Calculated properties

DFT-PBEsol run on Pb2SnSTeSe (Cmcm, No. 63) (remark: doubtful: the cell and its end members may not have kept one structure) finished: energy of mixing ΔE_mix (reference states: Pb2SnSSe2 and Pb2SnSTe2, both in space group I4/mmm) = 14.69 meV atom⁻¹